| Crystal | Symmetry | Functional | Remark | Electron effective mass [m_e] |
|---|---|---|---|---|
| Na2Mg2Si2O7 | P-31m | r2SCAN | - | 0.44 |
| Na2CuPS4 | No. 82 | LDA | doubtful: it relaxed to a cell whose proportions differ from the given one's by over 8% | 1.82 |
| MgPb2S3 | No. 71 | SCAN+rVV10 | - | 0.26 |
| MgZn2In2O6 | No. 160 | r2SCAN | - | 0.23 |
| Cd6MgS7 | No. 160 | rev-vdW-DF2 | - | 0.12 |
| YBiS2Se | No. 10 | HSE06+D3(BJ) | - | 0.30 |
| CsKH4N2 | No. 6 | rMS-RPBEl | - | 0.47 |
| KZnSb | F-43m | mTASK | doubtful: the gap is so narrow that the bands may be inverted | 0.02 |
| Al3InP2Sb2 | No. 8 | r²SCAN+SOC | - | 0.37 |
| Mg3Pb2HgS6 | No. 156 | r2SCAN | doubtful | 0.30 |
| Na2CuAsS4 | I-42m | TASK | - | 0.65 |
| GaAl3Sb3As | Pm | r2SCAN | - | 0.09 |
| BeZn5O6 | No. 157 | mBJ | - | 0.37 |
| SrAl2Se4 | P4/nbm | PBEsol | - | 0.39 |
| PbSn2ZnSe2S2 | No. 8 | PBEsol | - | 0.24 |
| Co4As4SeS3 | No. 146 | r2SCAN | - | 3.01 |
| BeCN2 | No. 119 | TM | - | 0.77 |
| Li2MgCdAs2 | P-4m2 | MN15-L | - | 0.31 |
| Mg2CdHgTe4 | No. 82 | PBEsol+D3 | - | 0.11 |
| MnSbO2I | P21/m | AM05+U | not the ground state; doubtful | 0.84 |
| InAl2Sb3 | No. 44 | LDA | - | 0.06 |
| RbIBr2 (rubidium dibromoiodate) | No. 194 | HSE06 | - | 0.77 |
| CsRbZnSe | No. 216 | r2SCAN | - | 0.37 |
| Cd2HgZn3S6 | No. 156 | PBEsol | - | 0.12 |
| K2ZnGeO4 | I-4 | vdW-DF-C09 | - | 0.39 |
| NaLiMgCl4 | P2/m | SCAN+rVV10 | - | 0.41 |
| CdAl2SeTe3 | No. 1 | r2SCAN | - | 0.21 |
| K6OTe2 | No. 225 | PBEsol | - | 0.27 |
| PbBi2SnO6 | No. 146 | PBEsol | - | 0.82 |
| Sn2ZrS4Se2 | No. 156 | optPBE-vdW | - | 0.52 |
| Cs3Li2I5 | No. 44 | PBEsol | - | 0.29 |
| LiTiRhGe | No. 216 | WC | - | 0.79 |